First-principles data

With r2SCAN, we obtain for an In atom (with a share of the trapped electrons; neighbours O at 2.21, 2.25, 2.30, 2.39 and 2.42 Å; nearest metal In at 2.87 Å; 2.76 Å from the defect) at interstitial H (charge -1; as a hydroxyl; nearest metals Ga at 2.3 Å, Zn at 2.6 Å, In at 2.8 Å, In at 2.8 Å and Zn at 2.9 Å) in low-density amorphous structure of InGaZnO₄ at 5.53 grams per cubic centimetre (remark: not checked against measurements; a learned potential made the glass; it may ionize in a larger cell; metals trap two of the electrons, and in HSE06 such forms are almost never as stable as charge +1; includes a lasting rearrangement of the glass; without the cell's charged background, about 0.2 eV higher per unit of positive charge; with the core hole its sign may differ) an In 1s XPS binding energy shift (initial-state approximation) referenced to the mean of all In sites in the defect-free film of 0.08 eV and a defect-induced initial-state shift in the In 1s binding energy of the same atom of 0.17 eV.